Calculated properties

crystal	symmetry	method	result	measured
SrPbO2	C2/c	r²SCAN	magnetic moment per atom 0.00 Bohr magnetons per atom	-
MgSb4Te7	P-3m1	vdW-DF3-opt2	V/N 31.6 A^3/atom	-
aluminum telluride	Cc	DD-r2SCANH with spin-orbit coupling	theoretical energy band gap 2.37 eV	Al2Te3 (hexagonal, P63mc): band gap 2.3 eV
L10 TiGa	-	r2SCAN+rVV10	mean energy for a set of vacant lattice sites 1.59 eV	-